Calculated properties

We ran r²SCAN+rVV10 on La₂ThIn (space group P4/mmm) and found that its E_form is -0.29 eV per atom.
When ZnGe₂Se₃ (space group R3m) is calculated with r²SCAN+rVV10, the crystal density is 5.37 g/cm³, the energy above the convex hull of competing phases is 75 meV/atom and the E_coh is 3.35 eV per atom.